Computed values

Q: What does RPBE//rev-vdW-DF2 give for the reaction NiCp2(g) + 10 NH3(g) → Ni(s) + 10 HCN(g) + 15 H2(g) (remark: this method missed its lab check, putting depositions too far uphill)?
A: The reaction energy (electronic) is 18.06 eV, the reaction Gibbs energy at 200 °C with all gaseous species at partial pressures of 1 bar is 5.66 eV, the reaction Gibbs energy at 300 °C with all gaseous species at partial pressures of 1 bar is 3.79 eV and the reaction Gibbs energy at 400 °C with all gaseous species at partial pressures of 1 bar is 1.89 eV.

Task: estimate the r²SCAN+rVV10//rev-vdW-DF2 result for the reaction Ni(CH2CHCH2)2(g) + 3 [Al(CH3)2Cl]2(g) + 5/2 H2(g) → NiAl(s) + 2 Al(CH2CHCH2)(CH3)2(g) + 3 Al(CH3)Cl2(g) + 5 CH4(g) (remark: this method missed its lab check, putting depositions too far uphill).
Answer: reaction energy (electronic) -1.00 eV, reaction Gibbs energy at 200 °C with all gaseous species at partial pressures of 1 bar -3.26 eV, reaction Gibbs energy at 300 °C with all gaseous species at partial pressures of 1 bar -3.77 eV and reaction Gibbs energy at 400 °C with all gaseous species at partial pressures of 1 bar -4.27 eV

Task: estimate the r²SCAN+rVV10//rev-vdW-DF2 result for the reaction Cu(P(CH3)3)Cp(g) + 1/3 NH3(g) → Cu(s) + CpH(g) + P(CH3)3(g) + 1/6 N2(g) (remark: this method missed its lab check, putting depositions too far uphill).
Answer: reaction energy (electronic) 0.02 eV, reaction Gibbs energy at 200 °C with all gaseous species at partial pressures of 1 bar -0.57 eV, reaction Gibbs energy at 300 °C with all gaseous species at partial pressures of 1 bar -0.67 eV and reaction Gibbs energy at 400 °C with all gaseous species at partial pressures of 1 bar -0.77 eV

Q: What does optB88-vdW//rev-vdW-DF2 give for the reaction Sc(Me-amd)Cp2(g) + 5/2 [AlI3]2(g) + 6 H2(g) → Al3Sc(s) + 2 AlCp(g) + CH3NCCH2(g) + HCN(g) + 15 HI(g) (Me-amd: N,N'-dimethylacetamidinate) (remark: this method missed its lab check, putting depositions too far uphill)?
A: The reaction energy (electronic) is 24.55 eV, the reaction Gibbs energy at 200 °C with all gaseous species at partial pressures of 1 bar is 16.69 eV, the reaction Gibbs energy at 300 °C with all gaseous species at partial pressures of 1 bar is 15.28 eV and the reaction Gibbs energy at 400 °C with all gaseous species at partial pressures of 1 bar is 13.88 eV.

Task: estimate the r²SCAN+rVV10//rev-vdW-DF2 result for the reaction 2 Ni(CH2CHCH2)Cp(g) + 7 [Al(CH3)2Cl]2(g) + 17/2 H2(g) → Ni2Al3(s) + 2 Al(CH2CHCH2)(CH3)2(g) + 2 AlCp(g) + 7 Al(CH3)Cl2(g) + 17 CH4(g) (remark: this method missed its lab check, putting depositions too far uphill).
Answer: reaction energy (electronic) -3.31 eV, reaction Gibbs energy at 200 °C with all gaseous species at partial pressures of 1 bar -9.12 eV, reaction Gibbs energy at 300 °C with all gaseous species at partial pressures of 1 bar -10.50 eV and reaction Gibbs energy at 400 °C with all gaseous species at partial pressures of 1 bar -11.81 eV

Q: What does RPBE//rev-vdW-DF2 give for the reaction Ti(N(CH3)2)3Cp(g) + 11 AlH(CH3)2(g) → TiAl(s) + 10 Al(CH3)3(g) + 3 HCN(g) + 7/2 H2(g) (remark: this method missed its lab check, putting depositions too far uphill)?
A: The reaction energy (electronic) is -1.95 eV, the reaction Gibbs energy at 200 °C with all gaseous species at partial pressures of 1 bar is -5.29 eV, the reaction Gibbs energy at 300 °C with all gaseous species at partial pressures of 1 bar is -5.98 eV and the reaction Gibbs energy at 400 °C with all gaseous species at partial pressures of 1 bar is -6.65 eV.

Task: estimate the rev-vdW-DF2 result for the reaction Ti(CH3)Cl3(g) + Si2H6(g) → TiSi2(s) + H2(g) + CH4(g) + 3 HCl(g) (remark: this method missed its lab check, putting depositions too far uphill).
Answer: reaction energy (electronic) 0.74 eV, reaction Gibbs energy at 200 °C with all gaseous species at partial pressures of 1 bar -0.69 eV, reaction Gibbs energy at 300 °C with all gaseous species at partial pressures of 1 bar -0.99 eV and reaction Gibbs energy at 400 °C with all gaseous species at partial pressures of 1 bar -1.29 eV

Q: What does RPBE//rev-vdW-DF2 give for the reaction Co(CO)4(g) + 6 SiH2I2(g) → CoSi2(s) + 4 SiHI3(g) + 4 CO(g) + 4 H2(g) (remark: this method missed its lab check, putting depositions too far uphill)?
A: The reaction energy (electronic) is 1.07 eV, the reaction Gibbs energy at 200 °C with all gaseous species at partial pressures of 1 bar is -1.78 eV, the reaction Gibbs energy at 300 °C with all gaseous species at partial pressures of 1 bar is -2.31 eV and the reaction Gibbs energy at 400 °C with all gaseous species at partial pressures of 1 bar is -2.85 eV.

Q: What does rev-vdW-DF2 give for the reaction 5 TaI5(g) + 3 N2H4(g) → Ta5N6(s) + 6 H2(g) + 25/2 I2(g) (remark: this method missed its lab check, putting depositions too far uphill)?
A: The reaction energy (electronic) is 2.39 eV, the reaction Gibbs energy at 200 °C with all gaseous species at partial pressures of 1 bar is -4.82 eV, the reaction Gibbs energy at 300 °C with all gaseous species at partial pressures of 1 bar is -5.96 eV and the reaction Gibbs energy at 400 °C with all gaseous species at partial pressures of 1 bar is -7.10 eV.

Q: What does r²SCAN+rVV10//rev-vdW-DF2 give for the reaction MoH2Cp2(g) + 7/2 N2H4(g) → MoN(s) + 2 C2H2(g) + 6 HCN(g) + 8 H2(g) (remark: this method missed its lab check, putting depositions too far uphill)?
A: The reaction energy (electronic) is 10.81 eV, the reaction Gibbs energy at 200 °C with all gaseous species at partial pressures of 1 bar is 0.79 eV, the reaction Gibbs energy at 300 °C with all gaseous species at partial pressures of 1 bar is -0.84 eV and the reaction Gibbs energy at 400 °C with all gaseous species at partial pressures of 1 bar is -2.51 eV.

Task: estimate the r²SCAN+rVV10//rev-vdW-DF2 result for the reaction Sc(MeCp)3(g) + Si2Cl6(g) → ScSi(s) + 1/2 MeCpH(g) + 5/2 cyclo[C(CH2)CHCHCHCH](g) + SiCl4(g) + 2 HCl(g) (MeCpH: 1-methylcyclopentadiene) (remark: this method missed its lab check, putting depositions too far uphill).
Answer: reaction energy (electronic) 6.94 eV, reaction Gibbs energy at 200 °C with all gaseous species at partial pressures of 1 bar 3.74 eV, reaction Gibbs energy at 300 °C with all gaseous species at partial pressures of 1 bar 3.16 eV and reaction Gibbs energy at 400 °C with all gaseous species at partial pressures of 1 bar 2.59 eV

Task: estimate the optB88-vdW//rev-vdW-DF2 result for the reaction W((CH3)3CN)2(N(CH3)2)2(g) + CH3CH(CH3)OH(g) → W(s) + 2 CH3C(CH3)NH(g) + CH3C(CH3)O(g) + 2 CH3NCH2(g) + 2 CH4(g) (remark: this method missed its lab check, putting depositions too far uphill).
Answer: reaction energy (electronic) 3.27 eV, reaction Gibbs energy at 200 °C with all gaseous species at partial pressures of 1 bar -1.06 eV, reaction Gibbs energy at 300 °C with all gaseous species at partial pressures of 1 bar -1.86 eV and reaction Gibbs energy at 400 °C with all gaseous species at partial pressures of 1 bar -2.66 eV

Task: estimate the RPBE//rev-vdW-DF2 result for the reaction 4 W(s) + B2H6(g) → 2 W2B(s) + 3 H2(g) (remark: not checked against measurements).
Answer: reaction energy (electronic) -1.29 eV, reaction Gibbs energy at 200 °C with all gaseous species at partial pressures of 1 bar -2.71 eV, reaction Gibbs energy at 300 °C with all gaseous species at partial pressures of 1 bar -2.93 eV and reaction Gibbs energy at 400 °C with all gaseous species at partial pressures of 1 bar -3.15 eV

Task: estimate the RPBE//rev-vdW-DF2 result for the reaction Ru(dmpd)2(g) + 13 O3(g) → Ru(s) + 14 CO2(g) + 11 H2O(g) (dmpd: 2,4-dimethylpentadienyl) (remark: this method missed its lab check, putting depositions too far uphill).
Answer: reaction energy (electronic) -99.28 eV, reaction Gibbs energy at 200 °C with all gaseous species at partial pressures of 1 bar -106.22 eV, reaction Gibbs energy at 300 °C with all gaseous species at partial pressures of 1 bar -107.78 eV and reaction Gibbs energy at 400 °C with all gaseous species at partial pressures of 1 bar -109.31 eV

Task: estimate the rev-vdW-DF2 result for the reaction 3/2 Mo2N(s) + MoCl5(g) → 5/2 MoCl2(s) + 3/2 MoN(s) (remark: this method missed its lab check, putting depositions too far uphill).
Answer: reaction energy (electronic) -3.12 eV, reaction Gibbs energy at 200 °C with all gaseous species at partial pressures of 1 bar -1.80 eV, reaction Gibbs energy at 300 °C with all gaseous species at partial pressures of 1 bar -1.54 eV and reaction Gibbs energy at 400 °C with all gaseous species at partial pressures of 1 bar -1.28 eV

Q: What does rev-vdW-DF2 give for the reaction Pt(acac)2(g) + 3/2 SiH4(g) → Pt(s) + 3/2 SiH3OC(CH3)(CHC(CH3)(O))(g) + 1/2 CH3C(CH2)OH(g) + 1/4 C2H4(g) + 1/2 HCHO(g) (acac: acetylacetonate) (remark: this method missed its lab check, putting depositions too far uphill)?
A: The reaction energy (electronic) is -1.10 eV, the reaction Gibbs energy at 200 °C with all gaseous species at partial pressures of 1 bar is -1.47 eV, the reaction Gibbs energy at 300 °C with all gaseous species at partial pressures of 1 bar is -1.56 eV and the reaction Gibbs energy at 400 °C with all gaseous species at partial pressures of 1 bar is -1.65 eV.

Task: estimate the optB88-vdW//rev-vdW-DF2 result for the reaction 4/3 Al(CH3CH(CH2)CH3)3(g) + 1/2 [RhCl(CO)2]2(g) → RhAl(s) + 1/3 AlCl3(g) + 4 CH3C(CH2)CH3(g) + 2 CO(g) + 2 H2(g) (remark: this method missed its lab check, putting depositions too far uphill).
Answer: reaction energy (electronic) 1.41 eV, reaction Gibbs energy at 200 °C with all gaseous species at partial pressures of 1 bar -3.75 eV, reaction Gibbs energy at 300 °C with all gaseous species at partial pressures of 1 bar -4.68 eV and reaction Gibbs energy at 400 °C with all gaseous species at partial pressures of 1 bar -5.60 eV

Task: estimate the rev-vdW-DF2 result for the reaction 8 ZrCpCl3(g) + SiCl4(g) + 20/3 H2(g) → ZrSi(s) + 7 ZrCl4(g) + 20/3 C2H4(g) + 40/3 C2H2(g) (remark: this method missed its lab check, putting depositions too far uphill).
Answer: reaction energy (electronic) 35.11 eV, reaction Gibbs energy at 200 °C with all gaseous species at partial pressures of 1 bar 24.40 eV, reaction Gibbs energy at 300 °C with all gaseous species at partial pressures of 1 bar 22.28 eV and reaction Gibbs energy at 400 °C with all gaseous species at partial pressures of 1 bar 20.16 eV

Q: What does rev-vdW-DF2 give for the reaction 2 Co(acac)2(g) + 7 Si2Cl6(g) → Co2Si(s) + 13 SiCl2(g) + 6 C2H2(g) + 8 CO(g) + 16 HCl(g) (acac: acetylacetonate) (remark: this method missed its lab check, putting depositions too far uphill)?
A: The reaction energy (electronic) is 55.37 eV, the reaction Gibbs energy at 200 °C with all gaseous species at partial pressures of 1 bar is 26.21 eV, the reaction Gibbs energy at 300 °C with all gaseous species at partial pressures of 1 bar is 20.89 eV and the reaction Gibbs energy at 400 °C with all gaseous species at partial pressures of 1 bar is 15.60 eV.

Task: estimate the RPBE//rev-vdW-DF2 result for the reaction Hf(N(CH3)2)4(g) + 2 SiH4(g) → HfSi2(s) + 4 CH3NCH2(g) + 6 H2(g) (remark: this method missed its lab check, putting depositions too far uphill).
Answer: reaction energy (electronic) 4.16 eV, reaction Gibbs energy at 200 °C with all gaseous species at partial pressures of 1 bar -0.87 eV, reaction Gibbs energy at 300 °C with all gaseous species at partial pressures of 1 bar -1.76 eV and reaction Gibbs energy at 400 °C with all gaseous species at partial pressures of 1 bar -2.65 eV

Task: estimate the rev-vdW-DF2 result for the reaction ZrBr4(g) + 8 SiH3Cl(g) → ZrSi2(s) + 2 SiBr2(g) + 4 SiCl2(g) + 12 H2(g) (remark: this method missed its lab check, putting depositions too far uphill).
Answer: reaction energy (electronic) 7.91 eV, reaction Gibbs energy at 200 °C with all gaseous species at partial pressures of 1 bar 2.07 eV, reaction Gibbs energy at 300 °C with all gaseous species at partial pressures of 1 bar 0.99 eV and reaction Gibbs energy at 400 °C with all gaseous species at partial pressures of 1 bar -0.10 eV

Q: What does RPBE//rev-vdW-DF2 give for the formation of solid Mo3Si via 3 MoI4(g) + 13 SiCl4(g) + 8 H2(g) → Mo3Si(s) + 12 SiCl3I(g) + 16 HCl(g) (remark: this method missed its lab check, putting depositions too far uphill)?
A: The reaction energy (electronic) is 6.55 eV, the reaction Gibbs energy at 200 °C with all gaseous species at partial pressures of 1 bar is 3.12 eV, the reaction Gibbs energy at 300 °C with all gaseous species at partial pressures of 1 bar is 2.39 eV and the reaction Gibbs energy at 400 °C with all gaseous species at partial pressures of 1 bar is 1.68 eV.

Task: estimate the rev-vdW-DF2 result for the reaction Ni(CH2CHCH2)Cp(g) + 5 AlH3(N(CH3)3)(g) → NiAl3(s) + AlH2(CH2CHCH2)(g) + AlCp(g) + 5 N(CH3)3(g) + 13/2 H2(g) (remark: this method missed its lab check, putting depositions too far uphill).
Answer: reaction energy (electronic) -0.56 eV, reaction Gibbs energy at 200 °C with all gaseous species at partial pressures of 1 bar -5.35 eV, reaction Gibbs energy at 300 °C with all gaseous species at partial pressures of 1 bar -6.28 eV and reaction Gibbs energy at 400 °C with all gaseous species at partial pressures of 1 bar -7.20 eV

Q: What does r²SCAN+rVV10//rev-vdW-DF2 give for the reaction Hf(CH3)2Cp2(g) + 1/2 Si2Cl6(g) + 11/2 H2(g) → HfSi(s) + 6 C2H4(g) + 3 HCl(g) (remark: this method missed its lab check, putting depositions too far uphill)?
A: The reaction energy (electronic) is 4.01 eV, the reaction Gibbs energy at 200 °C with all gaseous species at partial pressures of 1 bar is 2.37 eV, the reaction Gibbs energy at 300 °C with all gaseous species at partial pressures of 1 bar is 1.93 eV and the reaction Gibbs energy at 400 °C with all gaseous species at partial pressures of 1 bar is 1.51 eV.